First-principles data

MgHgSe2 [P21/m], at 300 K by r2SCAN+rVV10 -> cubic-to-harmonic force ratio in percent at classical thermal displacements 24, percent 4-phonon contribution to τ⁻¹ of heat-carrying phonons 21, percentage of lattice thermal conductivity from wave-like tunnelling 9